[r2SCAN+rVV10] Cs₂RbAg₃As₂ in R3̄m: average volume per atom = 31.6 Å³ per atom
[r2SCAN+rVV10] ordered In₀.₅Ga₀.₅S in P6₃mc: largest principal effective mass of holes = 2.52 m0, vertical energy spacing from the valence band edge to the next band below = 1.03 eV, smallest splitting between the lowest and next conduction bands near the conduction band minimum = 0.52 eV, closest approach in energy of the top valence band to the next lower band around the VBM = 0.87 eV, limited electron DOS mass = 0.20 m0
[PBEsol with the coupling to phonons] LaIr₃Ga₂ in P6/mmm: linear specific heat coefficient = 26.12 mJ/(mol K²)
[a learned potential, quasi-harmonic to first order, on a structure that the potential relaxed and DFT didn't] TiCuGa₂ in P4/mmm: coefficient of linear thermal expansion parallel to c at 300 K (machine learning force field) = 11.9 ×10⁻⁶ K⁻¹